Computed values

PET-OMat-S (machine-learned potential) predicts that TiTaMoIr [F-43m] has a polycrystalline longitudinal sound velocity of 5.219 km s⁻¹, a S-wave velocity of the polycrystalline material of 2.813 km s⁻¹ and a θ$_{D}$ from elastic constants of 371.9 K.